Simulation summary

According to HSE06, interstitial N in BN (space group F-43m) (charge +1, spin 1, about D2d symmetry, nucleus: B with 4 N at 1.55 to 1.56 Å, 6.04 Å from the atom with the most spin, mean of 8 alike) has a quadrupole coupling eQVzz/h of ¹¹B of 0.06 MHz, a net spin on the atom (in its Voronoi cell) of 0.001 electrons and a net p spin on the atom (in its PAW sphere) of 0.001 electrons.